Calculated properties

Crystal & Symmetry & Case & Method & Remark & Result \\
\hline
trigonal SnGe$_{3}$ & P3m1 & - & LDA & - & average DOS within approximately ±0.2 eV of the Fermi level 0.085 states/eV per atom \\
wilkmanite (trinickel tetraselenide) & C2/m & (110) face, 10.4 Å film & PBE & - & average DOS within approximately ±0.2 eV of the Fermi level 0.587 states/eV per atom \\
tetragonal Ni$_{3}$Fe & I4/mmm & (100) face, 3.5 Å film & PBEsol & - & average DOS within approximately ±0.2 eV of the Fermi level 1.244 states/eV per atom; degree of spin polarisation around E$_{F}$ -62.55 %; highest spin moment of any atom 2.926 μ_B \\
fcc elemental ruthenium & - & (111) face, 17.6 Å film & PBE & - & average DOS within approximately ±0.2 eV of the Fermi level 1.241 states/eV per atom \\
hexagonal iron monogermanide & - & (10$\bar{1}$0) face, 10.0 Å film & PBE & - & average DOS within approximately ±0.2 eV of the Fermi level 0.643 states/eV per atom; degree of spin polarisation around E$_{F}$ -30.84 %; highest spin moment of any atom 2.130 μ_B \\
TiAu$_{2}$ & - & thin film exposing the (001) face, about 13 Å thick & WC & - & average DOS within approximately ±0.2 eV of the Fermi level 1.053 states/eV per atom; highest spin moment of any atom 0.286 μ_B \\
hexagonal titanium monoaluminide & P$\bar{6}$m2 & (11$\bar{2}$0) face, 5.7 Å film & r²SCAN & - & average DOS within approximately ±0.2 eV of the Fermi level 0.511 states/eV per atom \\
nickel monosilicide & - & thin film exposing the (001) face, about 11 Å thick, with Pd for the outermost Ni & optB88-vdW & - & average DOS within approximately ±0.2 eV of the Fermi level 0.339 states/eV per atom \\
rhombohedral Fe$_{3}$Co$_{2}$ & R$\bar{3}$m & (0001) face, 4.1 Å film & PBE & doubtful & average DOS within approximately ±0.2 eV of the Fermi level 0.685 states/eV per atom; degree of spin polarisation around E$_{F}$ -56.19 % \\
hexagonal zirconium monosulfide & P6$_{3}$/mmc & (10$\bar{1}$0) face, 5.8 Å film & r2SCAN+SOC & doubtful & average DOS within approximately ±0.2 eV of the Fermi level 0.350 states/eV per atom \\
TaN & - & (10-10) film, about 8 Å thick, with Nb for the outermost Ta & revPBE & - & average DOS within approximately ±0.2 eV of the Fermi level 0.407 states/eV per atom \\
FeB-type hafnium monosilicide & Pnma & (100) face, 6.8 Å film & r²SCAN & - & average DOS within approximately ±0.2 eV of the Fermi level 0.389 states/eV per atom \\